Simulation summary

Task: estimate the a collision-limit estimate on ωB97M-V//PBE0-D3(BJ) result for the gas-phase reaction Ir(MeCp)(cod) → Ir(MeCp) + cod (cod: 1,5-cyclooctadiene) (remark: not checked against measurements).
Answer: log10 of an upper bound on the high-pressure rate constant in s⁻¹ at 200 °C -32.4, log10 of an upper bound on the high-pressure rate constant in s⁻¹ at 300 °C -23.0 and log10 of an upper bound on the high-pressure rate constant in s⁻¹ at 400 °C -16.4

Q: What does PBEsol (partly with r2SCAN force constants) + T-matrix and Boltzmann transport give for a substitutional Ir dopant in diamond (C) (N_defect = 1e20 cm^-3, charge state +1, free-carrier scattering omitted) (remark: the same calculation in r2SCAN missed its lab check on dopants that give free carriers; from a small supercell, whose images affect the defect strongly)?
A: The lattice thermal conductivity reduction at 300 K is 79 % and the Δ(1/κ) at 300 K is 1.7 m K/kW.

Task: estimate the transition-state theory on optB88-vdW//r2SCAN+rVV10 result for the reaction O-H* + Hf(NO3)4 → O-Hf(NO3)3* + HNO3 at a full inhibitor layer of bis(dimethylamino)dimethylsilane (bound by SiMe2(NMe2)2 + H* → SiC4H12N* + C2H7N; 2.1 per nm²), less one molecule per cell, on amorphous SiO2 film surface with an areal OH density of 4.1/nm² (1.45 nm² supercell, gas pressure 10 Pa) (remark: not checked against measurements; one patch of a glass that a learned potential made; the reference layer relaxed to a lower form; the slab has a lower form; with estimated vibrations).
Answer: Arrhenius activation energy of the reaction from the adsorbed state at 250 °C 0.28 eV, log10 of the rate constant from the adsorbed state in s⁻¹ at 250 °C 8.5, log10 of the rate constant of the reverse reaction in s⁻¹ at 250 °C 13.0 and log10 of the reactive uptake coefficient at 250 °C -0.2

Task: estimate the RPBE//rev-vdW-DF2 result for WH2Cp adsorbed on W(110) (remark: the same calculation in rev-vdW-DF2 missed its lab check).
Answer: energy of formation from W(s), CH4(g) and H2(g) 4.73 eV

Task: estimate the ωB97M-V/SMD//B3LYP-D4 result for the aqueous cleavage of the Ga-O bond of Ga(OH)2(H2O)-OZn(OH)(H2O)2 (a cluster model of an oxide of In, Ga, Zn or Sn, such as IGZO or ITO) by F⁻ (with 3 extra explicit water molecules and 1 M etchant, route where the new group first attaches to the metal) (remark: this method missed its lab check; the metal has fewer neighbors than in many solids, so may react far more easily than its film; the metal may hold too few waters; ωB97M-V's barriers on metals are below measured ones; forms with a further bridge, which can be much lower, were left out).
Answer: contribution of the gas-phase electronic energy to Δ‡G at T = 25 °C -175.0 kJ/mol, solvation contribution to the Gibbs free energy of activation (implicit solvent, 25 °C) 124.8 kJ/mol, ΔZPE‡ at 25 °C 13.3 kJ/mol, thermal contribution to the activation enthalpy (excluding zero-point energy) at 25 °C -6.2 kJ/mol and entropic barrier −TΔS‡ at 25 °C 70.9 kJ/mol

Q: What does scalar-relativistic LDA give for the isolated neutral I–Xe diatomic system (most stable electronic state found, E = 0 for the dissociated atoms) (remark: not checked against measurements)?
A: The interaction energy at a separation of 2.4 Å is 2.157 eV, the interaction energy at a separation of 2.6 Å is 0.725 eV, the interaction energy at a separation of 2.8 Å is 0.054 eV, the interaction energy at a separation of 3 Å is -0.221 eV, the interaction energy at a separation of 3.25 Å is -0.299 eV and the interaction energy at a separation of 3.5 Å is -0.262 eV.

Task: estimate the HSE06 on r2SCAN geometries result for atomic Cu incorporated interstitially in a-C:H ([H] = 36 at.%) (averaged over the lowest-energy site in each cell) (remark: not checked against measurements; the glass is a bond-switching model).
Answer: (+/0) donor level above the valence band 1.27 eV and (0/-) acceptor level above the valence band 2.65 eV

Task: estimate the r2SCAN+rVV10//rev-vdW-DF2 result for SiI2OCH(CH3)2 on the Si-terminated (111) surface of C54-phase TiSi2 (remark: the same calculation in rev-vdW-DF2 missed its lab check).
Answer: formation energy w.r.t. CH4(g), H2O(g), SiH4(g), HI(g) and H2(g) -1.37 eV

Q: What does HISS give for interstitial H near the interface of amorphous HfO2 on amorphous Al2O3 (0.8 Å into the amorphous Al2O3 from interface 2, bonded to 1 O at charge +1, bonded to 2 Hf at charge -1) (remark: one site in one model; the H stays a proton, with its electrons on the stack's own atoms; not converged with the cell's size; a charge may be bound only by the small cell; its depth differs with its charge; the same calculation in HSE06 missed its lab check)?
A: The effective correlation energy U_eff at charge state 0 is -3.33 eV.

Q: What does r2SCAN on HSE06 geometries give for a substitutional Ge dopant neighboring a C interstitial in Si (charge -1, spin 1/2, about Cs symmetry, nucleus: Si with 1 C at 1.80 Å and 3 Si at 2.32 to 2.44 Å, 2.72 Å from the atom with the most spin) (remark: the isotropic part lacks core polarization)?
A: The isotropic part of the ²⁹Si hyperfine tensor is -44.9 MHz and the axial component b of the ²⁹Si hyperfine tensor (A∥ = a + 2b) is -1.13 MHz.

Q: What does harmonic transition-state theory on r2SCAN+rVV10//rev-vdW-DF2 give for the reaction Ta(CH3)3Cl2* + AlH2* → Ta(CH3)3Cl* + AlH2Cl* on Al-terminated Al3Ta(110) (remark: the same calculation in rev-vdW-DF2 missed its lab check on barriers; the path may rise further; only an estimate, as no saddle converged)?
A: The lg(k_rev/s⁻¹) at 300 °C, site-normalised, unit coverages is -9.1.

Task: estimate the DD-r2SCAN result for an O dopant on a N site neighboring a N-site vacancy in beta-Si3N4 (at the global minimum of its migration energy profile) (remark: a rival form or path lies close; the pair may not be bound; not checked against measurements).
Answer: Ω_rel for q = +2 with EF at the valence-band maximum -2.2 Å^3 and defect relaxation volume in charge state +2 at EF = E_CBM 2.3 Å^3

Task: estimate the transition-state theory on r2SCAN+rVV10 result for the reaction OMe* → H2C=O* + H* (ligand's decomposition on a metal; following MeOH → OMe* + H) on pristine Mo(110) surface (surface supercell of 1.12 nm²).
Answer: lg(k/s⁻¹) at 100 °C 3.0, lg(k/s⁻¹) at 200 °C 5.1, lg(k/s⁻¹) at 300 °C 6.4 and lg(k/s⁻¹) at 400 °C 7.4

Task: estimate the GGA-PBEsol result for Pt_5 on clean tetragonal W2N(001) (β-Mo2N structure) (energetically preferred 3D or upright adsorption geometry) (remark: the surface is metastable, as it has a lower form).
Answer: closest Pt···Pt contact within the cluster 2.53 Å, shortest distance to a surface N atom 2.04 Å, Q_Bader of the cluster -2.29 e, net spin magnetisation of the cluster by Hirshfeld partitioning 0.0 μB and E_adh (vs. isolated cluster at its as-adsorbed geometry, positive if bound) 18.18 eV

Task: estimate the HSE result for an As DB [one Al, one Ga, one In back-bonded] near the Al2O3/As-terminated In0.5Ga0.5As(001) interface (1.1 Å into the In0.5Ga0.5As from interface 1, the upper As-terminated (001) face of In0.5Ga0.5As against Al2O3, total charge +1, reaction: As-H → bare As + H in a nearby bond) (remark: one path at one site in one model; the bonds that change differ from those named; may include a change elsewhere in the stack; not checked against measurements).
Answer: energy of the transition state relative to the neutral passivated site alone and a hole at the valence edge of In0.5Ga0.5As 1.35 eV and energy of the final state relative to the neutral passivated site alone and a hole at the valence edge of In0.5Ga0.5As 0.66 eV

Task: estimate the r2SCAN+rVV10 result for atomic O adsorbed on Si0.5Ge0.5(100)-(2×1), with one Cl on each dimer atom (coverage 0.82 per nm²) (remark: not checked against measurements; one random arrangement of the alloy; a bond of the surface opens).
Answer: adsorption energy, defined as E(adsorbate/surface) − E(surface) − E(free adsorbate) -6.55 eV and adsorption energy referenced to half a gas-phase O2 molecule -3.71 eV

Task: estimate the r2SCAN+rVV10//rev-vdW-DF2 result for the reaction NH3* + Cl* → NH2* + HCl* on Rh(111) (remark: not checked against measurements; the slab's lower magnetic state isn't used).
Answer: reaction energy E_rxn, non-interacting separate adsorbates 1.78 eV

Q: What does r2SCAN + T-matrix and Boltzmann transport give for O on P's site in zinc-blende AlP (F-43m) (charge -1, O relaxed off the site, no free-carrier scattering, 1e20 defects/cm³) (remark: this method missed its lab check on dopants that give free carriers; the defect's scattering is probably a little low)?
A: The 300 K lattice thermal conductivity with phonon MFPs boundary-limited to 20 nm is 9.99 W m⁻¹ K⁻¹, the 300 K lattice thermal conductivity with phonon MFPs boundary-limited to 100 nm is 19.0 W m⁻¹ K⁻¹ and the 300 K lattice thermal conductivity with phonon MFPs boundary-limited to 1000 nm is 32.6 W m⁻¹ K⁻¹.

Q: What does ωB97M-V//PBE0-D3(BJ) give for the gas-phase reaction CH2CHNCH2 → CH2CNCH2 + H (remark: not checked against measurements)?
A: The ΔH_rxn at 298 K is 398.0 kJ/mol.

Q: What does r2SCAN with HSE06 band edges give for B on O's site in alpha-quartz GeO2 (P3121) (with the pure elements as reservoirs) (remark: not checked against measurements)?
A: The E_form (EF at midgap) is 3.06 eV and the thermodynamically stable charge state at EF = E_VBM + Eg/2 is 1 e.

Task: estimate the harmonic transition-state theory on r2SCAN+rVV10//rev-vdW-DF2 result for the reaction Cu(CH3)* + H* → Cu* + CH4* on Al-terminated θ-CuAl2(001) (remark: the same calculation in rev-vdW-DF2 missed its lab check on barriers; the saddle is only one stage's, and another may be higher; a lower minimum lies just before the saddle; DFT didn't follow the whole path).
Answer: log10(kf/s⁻¹) at 200 °C, per site at unit coverages 5.8, log10(kf/s⁻¹) at 300 °C, per site at unit coverages 7.0 and log10(kf/s⁻¹) at 400 °C, per site at unit coverages 7.8

Task: estimate the r²SCAN result for Pd diffusion via vacancies in orthorhombic NiSi (#62) (Si sublattice, paired with V_Si, lattice parameters b < a < c) (remark: not checked against measurements; may not be converged with the cell's size; the host rearranges differently round the pair and the lone vacancy).
Answer: impurity–vacancy binding energy (positive if attractive) -0.03 eV

Q: What does B3LYP-D4/C-PCM give for water-induced Si–H scission in the Si model cluster Si(SiH3)(OH)2-H under aqueous conditions (pure water, 3 explicit water molecules added, via the associative pathway) (remark: this method missed its lab check)?
A: The Gibbs free energy increase at 25 °C between the two points that define the ωB97M-V barrier is 100.8 kJ/mol.

Q: What does scalar-relativistic r2SCAN give for the isolated neutral Co–Tc diatomic system (lowest-energy spin-unrestricted solution found)?
A: The number of excess majority-spin electrons at a distance of 1.5 Å is 4, the number of excess majority-spin electrons at a distance of 1.6 Å is 4, the number of excess majority-spin electrons at a distance of 1.8 Å is 4 and the number of excess majority-spin electrons at a distance of 2 Å is 6.